## tantalum sulfide TaS2 [P21/m, #11]
r2SCAN results
spin polarisation of the current, negative for the minority spin: 0.00 %
lowest plasma frequency of any direction: 1.26 eV
highest plasma frequency of any direction: 3.10 eV
resistivity times mean free path: 38.3 10⁻¹⁶ Ω m²
resistivity times mean free path, along the best axis: 21.4 10⁻¹⁶ Ω m²
resistivity times mean free path, along the worst axis: 92.1 10⁻¹⁶ Ω m²

## AlCeBO5 [C2/c, #15]
r2SCAN results
calculated least direct gap: 1.83 eV

## Au4AgI4Br [I212121, #24]
HSEsol results
volume: 37.7 Å³ per atom

## Mg5Bi4Y15AsSe15 [R-3m, #166]
r2SCAN+rVV10, from the optical spectrum results
plasma energy of the free electrons: 3.19 eV